Simulation summary

* NiIrO₄ (Cmmm): r2SCAN+U bulk modulus B0 191 GPa